Computed values

## β-Si3N4(0001) with NH2 at 6.0 × 10¹⁴ cm⁻² and NH at 6.0 × 10¹⁴ cm⁻², reaction N-TaCl4* + N2H4 → N-TaCl3(NHNH2)* + HCl (co-reactant's ligand exchange; following N-H* + TaCl5 → N-TaCl4* + HCl; the grafted Ta is bonded to one N of the surface; one surface proton has also moved), 1.50 nm² cell
transition-state theory on RPBE//r2SCAN+rVV10 results
remark: r2SCAN+rVV10 missed its lab check on barriers; a higher saddle may lie on the way; other bonds change too; the products lie above the transition state; this method's largest rise lies between other states
log10 of the gas-surface reaction rate per available site (s⁻¹) at a reactant partial pressure of 1 Torr and 200 °C: -10.1
log10 of the gas-surface reaction rate per available site (s⁻¹) at a reactant partial pressure of 1 Torr and 300 °C: -8.3
log10 of the gas-surface reaction rate per available site (s⁻¹) at a reactant partial pressure of 1 Torr and 400 °C: -7.0
log10 of the rate constant (s⁻¹) for reaction from the adsorbed state at 100 °C: -5.7
log10 of the rate constant (s⁻¹) for reaction from the adsorbed state at 200 °C: -2.1
log10 of the rate constant (s⁻¹) for reaction from the adsorbed state at 300 °C: 0.2

## Br/Ge(100)-(2×1) with Br-Ge-Ge-Br dimers, etch step (*Ge)2(*GeBr)GeBr + HF(g) → (*Ge)2(*GeBr)GeF + HBr(g) (HF replacing Br), 1.28 nm² cell
transition-state theory on r2SCAN+rVV10 results
remark: this method missed its lab check on barriers
log10 of the forward rate per vacant site (s⁻¹) from the gas at a reactant partial pressure of 1 Torr and 25 °C: -10.4
log10 of the forward rate per vacant site (s⁻¹) from the gas at a reactant partial pressure of 1 Torr and 250 °C: -4.7
log10 of the forward rate per vacant site (s⁻¹) from the gas at a reactant partial pressure of 1 Torr and 600 °C: -1.5
log10 of the rate constant in s⁻¹ for reaction from the adsorbed state at 25 °C: -5.4
log10 of the rate constant in s⁻¹ for reaction from the adsorbed state at 250 °C: 2.4
log10 of the rate constant in s⁻¹ for reaction from the adsorbed state at 600 °C: 6.5

## silanol-terminated SiO2(101) in the α-cristobalite structure, αOH = 4.9 OH/nm² (single silanols only), reaction O-Cr(C5H5)* + H2O → O-Cr(OH)* + CpH (co-reactant's ligand exchange; following O-H* + CrCp2 → O-Cr(C5H5)* + CpH; the grafted Cr is bonded to one O and one OH of the surface), 1.63 nm² cell
transition-state theory on ωB97M-V//r2SCAN+rVV10 results
remark: r2SCAN+rVV10 missed its lab check on barriers; a lower path may exist; the products lie above the transition state
log10 of the rate in s⁻¹ per unoccupied site for gas-phase reactant at 1 Torr crossing the barrier at 100 °C: -4.3
log10 of the rate in s⁻¹ per unoccupied site for gas-phase reactant at 1 Torr crossing the barrier at 200 °C: -3.3
log10 of the rate in s⁻¹ per unoccupied site for gas-phase reactant at 1 Torr crossing the barrier at 300 °C: -2.5
log10 of the rate in s⁻¹ per unoccupied site for gas-phase reactant at 1 Torr crossing the barrier at 400 °C: -2.0
log10 of the rate constant in s⁻¹ from the adsorbed state at 100 °C: -3.0
log10 of the rate constant in s⁻¹ from the adsorbed state at 200 °C: 0.1

## otherwise H-terminated Si(001)-(2×1), reaction GeH3Cl(g) → GeH3* + Cl* (dissociative adsorption) at neighbouring atoms of two dimers in one row (bare Si and bare Si), 2.36 nm² cell
transition-state theory on ωB97M-V//r2SCAN+rVV10 results
remark: r2SCAN+rVV10 missed its lab check on barriers
log10 of the rate in s⁻¹ per unoccupied site for gas-phase reactant at 1 Torr crossing the barrier at 800 °C: 4.4
log10 of the rate in s⁻¹ per unoccupied site for gas-phase reactant at 1 Torr crossing the barrier at 1000 °C: 4.1
log10 of the rate constant in s⁻¹ from the adsorbed state at 400 °C: 10.8
log10 of the rate constant in s⁻¹ from the adsorbed state at 600 °C: 11.2
log10 of the rate constant in s⁻¹ from the adsorbed state at 800 °C: 11.4
log10 of the rate constant in s⁻¹ from the adsorbed state at 1000 °C: 11.6